Simulation summary

compound; space group; theory; mean plasma frequency [eV]
tetragonal Au₃HPd; #129; r²SCAN, from the Fermi surface; 7.02
cubic Hf₃N₄Ta; #221; r²SCAN, from the Fermi surface; 9.08
cubic Al₁₂Be₁₂Li₄Ru; #217; r²SCAN, from the Fermi surface; 4.05
TaMo; Pm-3m; r²SCAN, from the Fermi surface; 8.08
hexagonal AlB₄Hf; #191; r²SCAN, from the Fermi surface; 5.78
rhombohedral Bi₂Sb₂Te; #166; r²SCAN+rVV10, from the Fermi surface; 8.76
Ta2OF4; Im-3m; r²SCAN, from the Fermi surface; 1.98
theta-tantalum nitride; #187; r²SCAN, from the Fermi surface; 0.95
monoclinic S₇Sc₃Tb₂; #12; r²SCAN, from the Fermi surface; 2.09
orthorhombic LiNdSeTe₅; #59; r²SCAN, from the Fermi surface; 7.14
trigonal C₉Hf₁₄Zr₂; #156; r²SCAN, from the Fermi surface; 2.63
rhombohedral Cd₃In; #166; r²SCAN+rVV10, from the Fermi surface; 8.52
orthorhombic MoN₂Ti; #59; r²SCAN, from the Fermi surface; 2.29
rhombohedral Ba₂KO₁₂SrTa₂Ti₂; #166; r²SCAN, from the Fermi surface; 1.74
orthorhombic Be₅Si₃; #63; r²SCAN, from the Fermi surface; 3.14
cubic Cu₄GaZn₃; #229; r²SCAN, from the Fermi surface; 8.49